amorphous InGaZnO4, O atom (neighbours Ga at 1.91 Å (which has 4 O), In at 2.08 Å (4 O), In at 2.16 Å (5 O), Zn at 2.25 Å (6 O); 2.68 Å from the defect) at an O vacancy (charge +1; the missing O was bonded to 2 In and 2 Ga; nearest metals In at 2.0 Å, Ga at 2.1 Å, Ga at 2.3 Å, In at 2.6 Å and Zn at 2.9 Å) by LAK on r2SCAN geometries (remark: a learned potential made the glass; it may ionize in a larger cell; this form is never the stable one in HSE06) => site-projected s spin magnetisation (PAW sphere) 0.006 electrons, p-orbital spin population in the atom's PAW sphere 0.038 electrons